{"formula": "InGaZnO4 (amorphous, quench rate = 3 K/ps)", "case": "O atom (bonded to 2 In, 1 Ga and 1 Zn; 3.27 Å from the defect) at interstitial H (charge -1; as a hydroxyl; nearest metals Ga at 2.6 Å, Ga at 2.6 Å, Zn at 3.1 Å, Zn at 3.1 Å and Zn at 3.2 Å)", "xc": "r2SCAN meta-GGA", "remark": "not checked against measurements; a learned potential made the glass; metals trap two of the electrons, and in HSE06 such forms are almost never as stable as charge +1; includes a lasting rearrangement of the glass; without the cell's charged background, about 0.2 eV higher per unit of positive charge; with the core hole its sign may differ", "O 1s BE shift (initial state only) vs. mean O BE of the defect-free film [eV]": -0.39, "initial-state chemical shift of the O 1s XPS binding energy from the same atom's defect-free value [eV]": 0.02}